{"compound": "In₄Se", "space_group": "I4/m", "method": "r2SCAN+rVV10", "V/N [Å3/atom]": 25.4}
{"compound": "CaNi4In6", "space_group": "I-42m", "method": "linear response in r2SCAN", "electron-phonon mass enhancement parameter λ": 0.30}
{"compound": "CdAgTlTe₃", "space_group": "Cm", "method": "r2SCAN+rVV10", "MFP below which phonons contribute 50% of κ_lat at 300 K (r²SCAN, BTE) [nm]": 61.5, "relative weight of four-phonon processes in the scattering of heat-conducting phonons at 300 K (r2SCAN Boltzmann transport) [%]": 36.1}
{"compound": "Nb₈K₃O₁₀F₄", "space_group": "P4mm", "method": "r²SCAN", "crystal density [g cm⁻³]": 4.87, "energy above the convex hull of competing phases [meV/atom]": 33, "atomisation energy per atom [eV/atom]": 6.06, "total DOS at the Fermi energy [per eV per atom]": 0.23}
{"compound": "AgAl3As2Te2", "space_group": "P-4m2", "method": "r²SCAN", "bulk modulus B [GPa]": 60}
{"compound": "La₄Sb₃S", "space_group": "R3̄m", "method": "r2SCAN+rVV10", "bulk modulus B [GPa]": 63}
{"compound": "Ni₁₆Co₁₃", "space_group": "I4̄3m", "method": "r2SCAN, Reuss's bound at 300 K", "r2SCAN Reuss-averaged bulk modulus at 300 K [GPa]": 204.2}
{"compound": "hexagonal Co₃N", "method": "r2SCAN+DMFT at 600 K with a fixed double counting, paramagnetic, with an assumed rate for phonons", "electrical resistivity at 600 K from dynamical mean-field theory [micro-ohm cm]": 78, "paramagnetic DMFT Seebeck coefficient at 600 K [μV K⁻¹]": 1}
{"compound": "IrSi₂", "space_group": "Fm3̄m", "method": "r2SCAN, harmonic", "min ω_opt(Γ) (r2SCAN, < 0 if imaginary) [1/cm]": 267, "maximum Γ-point phonon frequency ω_max (r²SCAN, no non-analytic term correction) [1/cm]": 307, "lowest phonon frequency at cell-doubling wave vectors from r2SCAN (negative values denote imaginary modes) [1/cm]": 55, "r²SCAN minimum phonon frequency (negative if imaginary, otherwise set to 0) [1/cm]": 0, "highest lattice vibrational frequency from the r2SCAN meta-GGA [1/cm]": 373, "mean phonon wavenumber at the r²SCAN level [1/cm]": 236}
{"compound": "VZn₂N₃", "space_group": "Cmc2₁", "method": "r²SCAN", "κ_L along the highest-κ direction at 300 K (r2SCAN, BTE) [W m-1 K-1]": 28.60, "lattice thermal conductivity enhancement on isotopic purification at 300 K (r2SCAN) [%]": 3.56}
{"compound": "Zn₃CdO₄", "space_group": "P3m1", "system": "temperature: 300", "method": "Boltzmann equation in PET-MAD, on a structure that the potential relaxed and DFT didn't", "off-diagonal fraction κ_OD/κ_L at 300 K (phonon Boltzmann transport, MLFF) [%]": 0.83, "relative weight of the four-phonon channel in the scattering of phonons that carry heat, from MLIP-based Boltzmann transport at 300 K [%]": 10.5, "Λ_50 at 300 K (phonon BTE, MLIP) [nm]": 40.9, "lattice contribution to the a-axis thermal conductivity at 300 K (MLFF + BTE) [W m-1 K-1]": 18.16, "lattice thermal conductivity κ_b at 300 K from BTE calculations with an ML potential [W m-1 K-1]": 18.16, "c-axis lattice thermal conductivity at 300 K from the Boltzmann transport equation with a machine-learned potential [W m-1 K-1]": 9.34}
{"compound": "AlCu₂BSe₄", "space_group": "I4̄", "system": "temperature: 300", "method": "Boltzmann equation in the hybrid HSE06", "average lattice thermal conductivity at 300 K from the Boltzmann transport equation (HSE06) [W m-1 K-1]": 4.39, "lowest directional lattice thermal conductivity at 300 K from the Boltzmann transport equation with HSE06 [W m-1 K-1]": 4.20, "anisotropy factor κ_lat(max)/κ_lat(min) at T = 300 K from the BTE with the HSE06 hybrid functional": 1.14, "HSE06 mean relative line width of the phonon modes at 300 K from the Peierls-Boltzmann equation [%]": 2.20, "ratio of coherences' conductivity κ_C to total lattice thermal conductivity at 300 K (Boltzmann equation, HSE06) [%]": 3.00}
{"compound": "Fe₅P₄O₁₆", "space_group": "P1̄", "system": "temperature: 300", "method": "Boltzmann equation in r2SCAN+U", "r2SCAN+U BTE mode-averaged phonon linewidth normalized by frequency at 300 K [%]": 2.34, "wave-like tunneling fraction of the lattice thermal conductivity at 300 K from the Boltzmann transport equation with r2SCAN+U [%]": 10.23}
{"compound": "Mg₃CaGeN₄", "space_group": "I4₁/a", "system": "temperature: 300", "method": "Boltzmann equation in PET-MAD, on a structure that the potential relaxed and DFT didn't", "average lattice thermal conductivity at 300 K from the Boltzmann transport equation with a machine-learned potential [W m-1 K-1]": 4.14, "κ_ph at 300 K along the most thermally conductive direction, from the BTE using a machine learning potential (MLP) [W m-1 K-1]": 4.30, "lattice thermal conductivity along the least conductive direction at 300 K (BTE, machine-learned potential) [W m-1 K-1]": 3.82, "ratio of maximum to minimum directional lattice thermal conductivity at 300 K from the Boltzmann transport equation with a machine learning interatomic potential": 1.13, "κ_L,avg (300 K, isotopically pure, BTE, MLIP) [W m-1 K-1]": 4.18, "mean ratio of phonon linewidth to phonon frequency at 300 K from the Boltzmann equation with MLIP force constants [%]": 1.63}
{"compound": "AlInN₂", "space_group": "Pna2₁", "method": "r2SCANh", "ΔE_f [eV/atom]": -0.86}
{"compound": "NaGeSbO₅", "space_group": "C2/c", "method": "r2SCAN+rVV10", "crystal density [g cm⁻³]": 5.05, "energy above the convex hull of competing phases [meV/atom]": -1, "atomisation energy per atom [eV/atom]": 4.62}